Simulation summary

MoPt₂Te₆ (molybdenum platinum telluride) (space group C2/m) by LDA → density of states N(E) averaged over approximately EF ± 0.2 eV 0.585 states/eV per atom, spin polarization near the Fermi level 8.74 %, largest on-site spin moment 1.716 μ_B
intermetallic MnPtCu₂ (space group P4/mmm), at a pressure of 7.5 GPa by LDA → density of states N(E) averaged over approximately EF ± 0.2 eV 0.494 states/eV per atom, ⟨vF⟩ 4.085 10⁵ m/s, spin polarization near the Fermi level -34.64 %, largest on-site spin moment 3.615 μ_B, orbital magnetic moment μL of the most magnetic species 0.020 μ_B
Ti₄InCN₂ (space group P6̄m2) by GGA-PBEsol → density of states N(E) averaged over approximately EF ± 0.2 eV 0.446 states/eV per atom
MgGa6Al (space group P4/mmm), at 2.5 GPa by LDA → density of states N(E) averaged over approximately EF ± 0.2 eV 0.362 states/eV per atom
Co₃Si (cobalt silicide) (space group P6₃/mmc), uniaxially strained by +3% along [0001] by HSE → density of states N(E) averaged over approximately EF ± 0.2 eV 0.496 states/eV per atom, energy relative to the unstrained structure 12.47 meV per atom, applied uniaxial stress (σ > 0 for tension) 13.29 GPa
Mn2Al (space group I4/mmm), +0.5% biaxial strain in the (110) plane by HSE → density of states N(E) averaged over approximately EF ± 0.2 eV 0.780 states/eV per atom, ⟨vF⟩ 3.197 10⁵ m/s, energy relative to the unstrained structure 0.467 meV per atom, direction-averaged in-plane stress σip (positive for tension) 1.894 GPa
MgAu₅P (magnesium gold phosphide) (space group P4/mmm) by LDA → density of states N(E) averaged over approximately EF ± 0.2 eV 0.357 states/eV per atom
HfNi4S4 (space group I-42m) by r²SCAN → density of states N(E) averaged over approximately EF ± 0.2 eV 0.836 states/eV per atom
intermetallic Fe₄Co₂PtNi₃ (space group Amm2), at a pressure of 12 GPa by GGA-PBEsol → density of states N(E) averaged over approximately EF ± 0.2 eV 0.848 states/eV per atom, spin polarization near the Fermi level -23.11 %, largest on-site spin moment 2.583 μ_B
MnP-type NiSi, sheared by +5.4% between the [001] and [100] axes by HSE → density of states N(E) averaged over approximately EF ± 0.2 eV 0.184 states/eV per atom
La2PdCdSb2O2 (space group P-4m2), on the lattice of La2PdZnSb2O2 by MS-PBEl → density of states N(E) averaged over approximately EF ± 0.2 eV 0.281 states/eV per atom
NbB2 (space group P6/mmm), on the lattice of CrB2 by LDA → density of states N(E) averaged over approximately EF ± 0.2 eV 0.212 states/eV per atom, ⟨vF⟩ 11.17 10⁵ m/s